Calculated properties

We ran r2SCAN+rVV10 on the reaction Zr-O + H2 → Zr-H + H-O of one molecule with one Zr-O bond in amorphous Zr2Al2O7 network (representative Zr–O bond of 2.17 Å, attacked Zr 7-coordinated by O, leaving O bonded to 1 Al and 2 Zr at 97° and 107° to the bond, product state) (remark: a learned potential made the glass; other bonds change too; the attacked bond doesn't fully break) and found that its distance between the attacked Zr and the leaving O is 2.50 Å, its distance from the molecule-derived attacking H to the attacked Zr site is 1.98 Å, its H–H separation between the attacking and transferring atoms of the molecule is 2.43 Å and its separation between the departing oxygen and the hydrogen being transferred is 0.98 Å.